Computed values

compound & symmetry & functional & mean distance from P to its 6 nearest neighbours [Å] & mean distance from As to its 6 nearest neighbours [Å] \\
\hline
AsCa$_6$I$_3$P$_2$ & C2/m & PBEsol & 2.828 & 2.880 \\